DFT results

| formula | system | theory | remark | result |
|---|---|---|---|---|
| a-Si3N4 with 4.3 NH2/nm² and 4.3 NH/nm² | reaction [C5H7O2]* + Ru(C6H6)(chd) → [C5H7O2]Ru(C6H6)* + chd (Ru(C6H6)(chd) = (benzene)(1,3-cyclohexadiene)ruthenium) at a full inhibitor layer of acetylacetone (enol) (bound by Hacac + NH2* → C5H7O2* + NH3; 3.4 per nm²), less one molecule per cell,, 1.16 nm² supercell | optB88-vdW//r²SCAN+rVV10 | not checked against measurements; from a constrained structure, not a true saddle; its edge-sharing tetrahedra may be unusually reactive; one patch of a glass that a learned potential made; the slab has a lower form; the true top may be higher | ΔE‡ relative to the separated reactants 1.66 eV; transition-state energy relative to the adsorbed state 2.52 eV |
| bare W(110) | reaction HfCp(NMe2)3 → C11H22HfN3* + H* (by C-H scission; HfCp(NMe2)3 = (cyclopentadienyl)tris(dimethylamido)hafnium) at a full inhibitor layer of 2,2,6,6-tetramethyl-3,5-heptanedione (enol) (bound by Hthd → C11H19O2* + ½ H2; 1.3 per nm²), less one molecule per cell,, 1.48 nm² cell | optB88-vdW//r²SCAN+rVV10 | not checked against measurements | ΔE‡ relative to the separated reactants -1.81 eV; transition-state energy relative to the adsorbed state 0.46 eV; transition-state energy difference between the inhibited and uninhibited surfaces (inhibited − uninhibited, each at its best site) 0.71 eV; energy change of reaction from isolated reactants to adsorbed products -2.93 eV |
| bare ruthenium(0001) | reaction [C2F3O2]* + Hf(NMe2)4 → NMe2* + [C2F3O2]Hf(NMe2)3* (Hf(NMe2)4 = tetrakis(dimethylamido)hafnium) at a full inhibitor layer of CF3COOH (bound by CF3COOH → C2O2F3* + ½ H2; 6.3 per nm²), less one molecule per cell,, 1.57 nm² supercell | optB88-vdW//r²SCAN+rVV10 | not checked against measurements; from a constrained structure, not a true saddle | ΔE‡ relative to the separated reactants 0.76 eV |
| sp²-bonded amorphous BN | reaction B-N + NH3 → B-NH2 + H-N of one molecule with one B-N bond, lowest-lying among such bonds considered | rev-vdW-DF2 on r²SCAN+rVV10 geometries | barely checked against measurements; the glass is a bond-switching model; probably about 0.2 eV too low, to judge by coupled cluster on molecules | energy of the activated complex relative to the free gas and the bare glass -1.25 eV |